Calculations on an oxygen vacancy close to the interface between amorphous Al2O3 and (-201) β-Ga2O3 (3-coordinated site (all Al) in amorphous Al2O3, 3.4 Å away from interface 1) with HISS (remark: one site in one model; a metastable level in HSE06; the same calculation in HSE06 missed its lab check) yield a (+1/0) charge transition level above the VBM of β-Ga2O3 of 4.41 eV.
With TASK, we obtain for the oxygen-vacancy–chlorine complex near the interface of a-SiO2-capped β-Ga2O3(-201) (1.0 Å on the β-Ga2O3 side of interface 1) (remark: one site in one model; the same calculation in HSE06 missed its lab check) a (+1/0) charge transition level above the VBM of β-Ga2O3 of 3.52 eV.